Compound & Case & Method & Au–O(ligand) Wiberg bond index \\
\hline
aqueous [Au(NO3)2]⁻ & linear, singlet, ligand bound by 2 O; ligand, in any protonation state: nitrate & ωB97M-V/SMD//B3LYP-D4 with no outer waters & 0.33 \\